Computed values

half-Heusler HfNiSi, -1.5% biaxial strain in the (001) plane | GGA-PBE | strain energy per atom: 7.068 meV/atom | mean in-plane stress σ∥ (positive = tensile): -4.691 GPa
Mg5In [P-62m, No. 189], +0.8% biaxial strain in the (0001) plane | GGA-PBE | cell parameter a: 5.601 Å | cell length c: 5.116 Å | D_calc: 2.824 g/cc | mean nearest-neighbour distance: 3.167 Å | d_min(In–first shell): 3.167 Å | first-shell In bond distance (max.): 3.234 Å
ZrF [Fm-3m, No. 225], at 10 GPa | LDA | computed electronic band gap: 0.00 eV
HfTiO4 [I-4m2, No. 119], -1.6% biaxial strain in the (001) plane | GGA-PBEsol | strain energy per atom: 5.787 meV/atom | mean in-plane stress σ∥ (positive = tensile): -4.517 GPa
WMoN2 [P3m1] | GGA-PBE | basal-plane resistivity scaling figure of merit (ρ0λ): 10.89 10⁻¹⁶ Ω m² | product of resistivity and electron mean free path along the c direction: 7.265 10⁻¹⁶ Ω m²
TaAs [P63mc, No. 186] | r²SCAN | E_form: 0.22 eV per atom
NaH6TeO6F [R3, No. 146], -2.4% uniaxial strain along [0001] | GGA-PBE | cell parameter a: 6.182 Å | cell length c: 13.18 Å | D_calc: 3.103 g/cc | mean nearest-neighbour distance: 1.203 Å | d_min(F–first shell): 1.502 Å | first-shell F bond distance (max.): 1.502 Å
LiMg2Pt [Fm-3m] | GGA-PBE | average DOS within approximately ±0.2 eV of the Fermi level: 0.365 states/eV per atom | mean carrier speed at the Fermi energy: 8.216 10⁵ m/s | isotropic shear modulus μ (Hill approximation): 34.71 GPa | Young's modulus E in the Hill approximation: 89.65 GPa | C11: 94.87 GPa | C12: 59.91 GPa